Computed values

Cs2I6TiW (space group P-3m1, #164) was studied in PET-MAD-S 1.6 (machine-learned potential), where its bulk modulus equals 18 GPa.
Within DFT-LDA, Ga3HfNi12 (space group P4/mmm, #123) ((001) plane strained biaxially by +2%) is found to have a largest spin moment on one atom of 0.000 μB, an energy relative to the unstrained cell of 5.018 meV/atom and a mean in-plane stress, positive in tension of 3.618 GPa.
Within GGA-PBEsol, SnSi9 (space group I-4m2) (-1% uniaxial strain along [001]) is found to have a mean transverse strain of 0.295 %.
CFe2S (space group Pmc21, #26) was studied in GGA-PBEsol, where its net magnetic moment equals 0.16 μB/atom.
Within MACE-MPA-0 (machine-learned potential), Ni4Si3SnV4 (space group P-43m, #215) (under uniaxial strain of -0.8% in the [111] direction) is found to have an energy relative to the unstrained cell of 0.485 meV/atom and a uniaxial stress, positive in tension of -1.347 GPa.
Within r²SCAN, ordered GaP0.25As0.75 (space group Cm, #8) (remark: without LO-TO splitting) is found to have a highest zone-center phonon frequency of 348 cm-1.
Within PET-OMAD-S (machine-learned potential), Ga5AlN6 (space group Cm) is found to have a volume of 11.2 Å³/atom.
Within GGA-PBEsol, BaSr3F8 (space group R-3m) (+0.5% biaxial strain in the (0001) plane) is found to have a lattice constant a of 4.176 Å, a lattice constant c of 40.49 Å, a density of 4.497 g/cm³, a mean distance to the nearest neighbour of 2.497 Å, a shortest distance from Sr to its first shell of neighbours of 2.470 Å and a longest distance from Sr to its first shell of neighbours of 2.538 Å.